compound  theory  remark  result
amorphous Ba0.6Al0.4O0.73N0.31/GaN heterojunction  r2SCAN with hybrid band edges  a learned potential made the glass; this method failed a lab check: barrier for electrons  electron barrier from the semiconductor into the insulator 0.564 eV
PdGe/Si (001)  r2SCAN with HSE06 band edges  -  electron injection barrier 0.62 eV; hole injection barrier 0.50 eV
Sm (0001) (P6_3/mmc) on top of ZrSe3 (001) (P2_1/m)  r2SCAN+rVV10 with HSE06 band edges  this method failed a lab check: a barrier's change between two metals on one substrate; 4f levels left out  electron injection barrier 0.12 eV; hole injection barrier 0.83 eV
Ce(001) on La-ended La2SiO5(010) (X1 oxyorthosilicate structure)  r2SCAN+rVV10 with HSE06 band edges  -  electron injection barrier 1.60 eV
YNi/AlGaN2 (000-1)  r2SCAN with HSE06 band edges  this method failed its lab check  electron injection barrier 1.03 eV; hole injection barrier 3.16 eV
IrTe2/4H-SiC (000-1)  r2SCAN with HSE06 band edges  this method failed its lab check  electron injection barrier 1.94 eV; hole injection barrier 1.19 eV
I4/mmm Mn2Au(110) on R-3c Al2O3(0001)  r2SCAN+rVV10 with HSE06 band edges  this method failed a lab check: a barrier's change between two metals on one substrate  electron injection barrier 4.41 eV; hole injection barrier 3.79 eV
Pt3Sn (111)/ZrSiO4 (100) interface  r2SCAN+rVV10 with HSE06 band edges  -  electron injection barrier 2.59 eV
Sb (0001)–1L phosphorene interface  r2SCAN+rVV10 with HSE06 band edges  this method failed a lab check: a barrier's change between two contacts, against spectra  electron injection barrier 0.551 eV; hole injection barrier 0.966 eV
CoGa3/AlN (0001)  r2SCAN with HSE06 band edges  this method failed its lab check  electron injection barrier 2.85 eV; hole injection barrier 2.76 eV
monolayer SnO on ZrC(100)  r2SCAN+rVV10 with HSE06 band edges  this method failed a lab check: a barrier's change between two contacts, against spectra  electron injection barrier 1.899 eV; hole injection barrier 2.089 eV
TaB2 (0001) (P6/mmm) on top of Si2N2O (110) (Cmc2_1)  r2SCAN+rVV10 with HSE06 band edges  this method failed a lab check: a barrier's change between two metals on one substrate  electron injection barrier 3.17 eV; hole injection barrier 3.48 eV